Computed values

When wurtzite AlN with 25% Sc on the cation sublattice (σ = 0, Al<sub>36</sub>Sc<sub>12</sub>N<sub>48</sub> SQS (one configuration), lowest path found for P reversal of 48 f.u., no constraint on the path) is calculated with r2SCAN+rVV10 (remark: not checked against measurements), the energy barrier for polarization reversal is 75.2 meV per formula unit.

When wurtzite Al<sub>0.67</sub>Sc<sub>0.33</sub>N with 12.5% Y on the cation sublattice (zero stress, single Al<sub>26</sub>Sc<sub>16</sub>Y<sub>6</sub>N<sub>48</sub> SQS, homogeneous polarization switching via the nonpolar h-BN-like phase) is calculated with r2SCAN+rVV10 (remark: not checked against measurements), the energy barrier for polarization reversal is 93.0 meV per formula unit and the energy of the switched state relative to the initial state, with the dopant sites unchanged is 8.6 meV per formula unit.

We ran r2SCAN+rVV10 on wurtzite Al0.75Sc0.25N with Y on 16.7% of the cation sites ((0001) film at -2% biaxial strain, one quasi-random Al28Sc12Y8N48 cell, uniform polarization reversal through the layered hexagonal structure) (remark: not checked against measurements) and found that its energy barrier for polarization reversal is 356.4 meV per formula unit and its energy of the switched state relative to the initial state, with the dopant sites unchanged is -3.1 meV per formula unit.

We ran GGA-PBEsol on wurtzite AlN with 25% B on the cation sublattice (σ = 0, Al<sub>36</sub>B<sub>12</sub>N<sub>48</sub> SQS (one configuration), lowest path found for P reversal of 48 f.u., no constraint on the path) (remark: not checked against measurements) and found that its energy barrier for polarization reversal is 64.9 meV per formula unit.

We ran LDA on wurtzite Al<sub>0.75</sub>Sc<sub>0.25</sub>N with 16.7% Ga on the cation sublattice (Al<sub>28</sub>Sc<sub>12</sub>Ga<sub>8</sub>N<sub>48</sub> SQS (one configuration), (0001) film strained biaxially by +3%, homogeneous +P to -P or reverse switching through the layered hexagonal structure) (remark: not checked against measurements) and found that its energy barrier for polarization reversal is 116.9 meV per formula unit and its energy of the switched state relative to the initial state, with the dopant sites unchanged is 3.9 meV per formula unit.

When wurtzite AlN with 33.3% Sc on the cation sublattice (zero stress, single Al<sub>32</sub>Sc<sub>16</sub>N<sub>48</sub> SQS, homogeneous polarization switching via the nonpolar h-BN-like phase) is calculated with r²SCAN (remark: not checked against measurements), the energy barrier for polarization reversal is 91.2 meV per formula unit and the energy of the switched state relative to the initial state, with the dopant sites unchanged is 1.3 meV per formula unit.

When polar orthorhombic (Pca21) ZrO2 with Ge on 6.25% of the cation sites and uncompensated vacancies on 3.12% of the O sites (stress-free, one quasi-random Zr30Ge2O62 cell, uniform polarization reversal with the polar and spacer layers swapping roles) is calculated with GGA-PBEsol (remark: not checked against measurements), the energy barrier for polarization reversal is 43.5 meV per formula unit, the energy of the switched state relative to the initial state, with the dopant sites unchanged is 35.6 meV per formula unit and the ferroelectric polarization P<sub>s</sub> along c, half of the total reversal 2P_s is 41.4 μC/cm2.

When polar orthorhombic (Pca21) Hf0.5Zr0.5O2 with Ga on 6.25% of the cation sites and compensating vacancies on 1.56% of the O sites ((001) film at +2% biaxial strain, one quasi-random Hf15Zr15Ga2O63 cell, uniform polarization reversal through the tetragonal structure) is calculated with HSE06 on r2SCAN+rVV10 geometries (remark: not checked against measurements; the tetragonal structure is distorted), the energy barrier for polarization reversal is 25.5 meV per formula unit.

We ran LDA on polar orthorhombic (Pca21) ZrO2 with Ca on 3.12% of the cation sites and compensating vacancies on 1.56% of the O sites ((111) film at 0% biaxial strain, one quasi-random Zr31CaO63 cell, uniform polarization reversal with oxygen crossing the cation planes, through Pbcm) (remark: not checked against measurements) and found that its energy barrier for polarization reversal is 136.6 meV per formula unit, its energy of the switched state relative to the initial state, with the dopant sites unchanged is -0.1 meV per formula unit and its ferroelectric polarization P<sub>s</sub> along c, half of the total reversal 2P_s is 65.4 μC/cm2.

When Mg-Zr co-doped wurtzite AlN with 8.33% Mg and 8.33% Zr on the cation sites (σ = 0, Al<sub>40</sub>Mg<sub>4</sub>Zr<sub>4</sub>N<sub>48</sub> SQS (one configuration), lowest path found for P reversal of 48 f.u., no constraint on the path) is calculated with r2SCAN+rVV10 (remark: not checked against measurements), the energy barrier for polarization reversal is 81.1 meV per formula unit.

We ran r²SCAN on vacancy-compensated Ca-doped wurtzite Al<sub>0.67</sub>Sc<sub>0.33</sub>N (Ca on 12.5% of cation sites, vacancies on 4.17% of N sites) (zero stress, single Al<sub>26</sub>Sc<sub>16</sub>Ca<sub>6</sub>N<sub>46</sub> SQS, homogeneous polarization switching via the nonpolar h-BN-like phase) (remark: not checked against measurements) and found that its energy barrier for polarization reversal is 53.0 meV per formula unit, its energy of the switched state relative to the initial state, with the dopant sites unchanged is 12.7 meV per formula unit and its ferroelectric polarization P<sub>s</sub> along c, half of the total reversal 2P_s is 77.3 μC/cm2.

We ran r²SCAN on polar orthorhombic (Pca21) HfO2 with Mg on 3.12% of the cation sites and compensating vacancies on 1.56% of the O sites ((111) film at -3% biaxial strain, one quasi-random Hf31MgO63 cell, uniform polarization reversal through the tetragonal structure) (remark: not checked against measurements) and found that its energy barrier for polarization reversal is 36.4 meV per formula unit, its energy of the switched state relative to the initial state, with the dopant sites unchanged is 13.5 meV per formula unit and its ferroelectric polarization P<sub>s</sub> along c, half of the total reversal 2P_s is 52.5 μC/cm2.

We ran LDA on polar orthorhombic (Pca21) ZrO2 with Ti on 6.25% of the cation sites ((001) film at +3% biaxial strain, one quasi-random Zr30Ti2O64 cell, lowest unconstrained path found for polarization reversal in 32 formula units) (remark: not checked against measurements; the path passes a structure below both polar states; its saddle is one of uniform reversal) and found that its energy barrier for polarization reversal is 2.1 meV per formula unit.

When polar orthorhombic (Pca21) Hf0.5Zr0.5O2 with Sn on 12.5% of the cation sites (stress-free, one quasi-random Hf14Zr14Sn4O64 cell, uniform polarization reversal through the tetragonal structure) is calculated with LDA (remark: not checked against measurements; the tetragonal structure is no minimum here, so the path may pass by others), the energy barrier for polarization reversal is 51.4 meV per formula unit, the energy of the switched state relative to the initial state, with the dopant sites unchanged is 0.3 meV per formula unit and the ferroelectric polarization P<sub>s</sub> along c, half of the total reversal 2P_s is 53.6 μC/cm2.

When Pca2₁ HfO<sub>2</sub> with 6.25% Cd on cation sites, compensated by vacancies on 3.12% of O sites (σ = 0, Hf<sub>30</sub>Cd<sub>2</sub>O<sub>62</sub> SQS (one configuration), lowest path found for P reversal of 32 f.u., no constraint on the path) is calculated with r²SCAN (remark: not checked against measurements), the energy barrier for polarization reversal is 33.7 meV per formula unit.

When wurtzite Al0.75Sc0.25N with Ge on 18.8% of the cation sites and compensating vacancies on 6.25% of the cation sites (stress-free, one quasi-random Al24Sc12Ge9N48 cell, uniform polarization reversal through the layered hexagonal structure) is calculated with r2SCAN+rVV10 (remark: not checked against measurements), the energy barrier for polarization reversal is 160.7 meV per formula unit, the energy of the switched state relative to the initial state, with the dopant sites unchanged is 10.7 meV per formula unit and the ferroelectric polarization P<sub>s</sub> along c, half of the total reversal 2P_s is 109.6 μC/cm2.

When Pca21-phase Hf<sub>0.5</sub>Zr<sub>0.5</sub>O<sub>2</sub> doped with 12.5% La and 6.25% Ge (cation-site basis) and containing 3.12% compensating O vacancies (O-site basis) (fully relaxed, one Hf<sub>13</sub>Zr<sub>13</sub>La<sub>4</sub>Ge<sub>2</sub>O<sub>62</sub> SQS, uniform shift-across (SA) switching path through Pbcm, O passing through the cation planes) is calculated with r²SCAN (remark: not checked against measurements; includes an atom's hop to another site), the energy barrier for polarization reversal is 197.2 meV per formula unit, the energy of the switched state relative to the initial state, with the dopant sites unchanged is 31.8 meV per formula unit and the ferroelectric polarization P<sub>s</sub> along c, half of the total reversal 2P_s is 76.2 μC/cm2.

When polar o-HfO<sub>2</sub> co-doped with cation-site Nb (12.5%) and anion-site N (6.25%) (σ = 0, Hf<sub>28</sub>Nb<sub>4</sub>O<sub>60</sub>N<sub>4</sub> SQS (one configuration), lowest path found for P reversal of 32 f.u., no constraint on the path) is calculated with r²SCAN (remark: not checked against measurements), the energy barrier for polarization reversal is 64.2 meV per formula unit.

We ran LDA on polar orthorhombic (Pca21) HfO2 with Mg on 3.12% of the cation sites and compensating vacancies on 1.56% of the O sites (stress-free, one quasi-random Hf31MgO63 cell, lowest unconstrained path found for polarization reversal in 32 formula units) (remark: not checked against measurements) and found that its energy barrier for polarization reversal is 53.1 meV per formula unit.

When Pca2₁ Hf<sub>0.5</sub>Zr<sub>0.5</sub>O<sub>2</sub> with 3.12% Mg on cation sites, compensated by vacancies on 1.56% of O sites ((001) thin film, in-plane biaxial strain +2%, one Zr<sub>16</sub>Hf<sub>15</sub>MgO<sub>63</sub> quasirandom supercell, homogeneous ferroelectric switching with the path passing through the tetragonal polymorph) is calculated with HSE06 on r2SCAN+rVV10 geometries (remark: not checked against measurements; the tetragonal structure is no minimum here, so the path may pass by others), the energy barrier for polarization reversal is 50.6 meV per formula unit.

When wurtzite Al<sub>0.75</sub>Sc<sub>0.25</sub>N with 8.33% La on the cation sublattice ((0001) film, -1% biaxial strain, one Al<sub>32</sub>Sc<sub>12</sub>La<sub>4</sub>N<sub>48</sub> SQS, lowest-barrier unconstrained switching path found, 48 f.u.) is calculated with LDA (remark: not checked against measurements), the energy barrier for polarization reversal is 59.5 meV per formula unit.

We ran r²SCAN on wurtzite Al<sub>0.67</sub>Sc<sub>0.33</sub>N:O with 12.5% anion-site substitution and 4.17% of cation sites vacant for charge compensation (zero stress, single Al<sub>30</sub>Sc<sub>16</sub>N<sub>42</sub>O<sub>6</sub> SQS, homogeneous polarization switching via the nonpolar h-BN-like phase) (remark: not checked against measurements) and found that its energy barrier for polarization reversal is 105.3 meV per formula unit and its energy of the switched state relative to the initial state, with the dopant sites unchanged is 21.1 meV per formula unit.

When Pca2₁ Hf<sub>0.5</sub>Zr<sub>0.5</sub>O<sub>2</sub> with 3.12% Ca on cation sites, compensated by vacancies on 1.56% of O sites (uniform switching with polar-spacer interchange, (111) film, ε<sub>biax</sub> = +1%, one quasirandom Zr<sub>16</sub>Hf<sub>15</sub>CaO<sub>63</sub> cell) is calculated with GGA-PBEsol (remark: not checked against measurements), the energy barrier for polarization reversal is 48.1 meV per formula unit, the energy of the switched state relative to the initial state, with the dopant sites unchanged is 14.0 meV per formula unit and the ferroelectric polarization P<sub>s</sub> along c, half of the total reversal 2P_s is 48.2 μC/cm2.

We ran r²SCAN on polar orthorhombic (Pca21) HfO2 with La on 12.5% of the cation sites, Ce on 6.25% of the cation sites and compensating vacancies on 3.12% of the O sites (stress-free, one quasi-random Hf26La4Ce2O62 cell, uniform polarization reversal with the polar and spacer layers swapping roles) (remark: not checked against measurements; the polar phase is strongly distorted) and found that its energy barrier for polarization reversal is 31.7 meV per formula unit, its energy of the switched state relative to the initial state, with the dopant sites unchanged is 9.8 meV per formula unit and its ferroelectric polarization P<sub>s</sub> along c, half of the total reversal 2P_s is 29.5 μC/cm2.